First-principles data

PBEsol on HSE06 geometries run on β-silicon nitride [No. 176], substitutional C on the Si site complexed with substitutional P on the Si site (C_{Si}–P_{Si}), charge 0, spin 1/2, about C1 symmetry, nucleus: Si with 4 N at 1.72 to 1.74 Å, 2.52 Å from the atom with the most spin finished: Voronoi atomic spin population ρ = 0.039 electrons
r²SCAN+rVV10 run on bare a-InGaZnO₄, C atom (in C5HF6O2; bonded to 3 F and C; one of 2 alike) of reacted hexafluoroacetylacetone (enol) (split into C5HF6O2 (on In and Zn) and H (on O)), θ = 0.86 nm⁻² (remark: one small patch, and a learned potential made the glass; other products may be lower) finished: shortest C–F bond length = 1.32 Å, longest C-F bond distance = 1.35 Å, C–C bond length = 1.55 Å, height relative to the topmost heavy atom of the surface before adsorption = 2.1 Å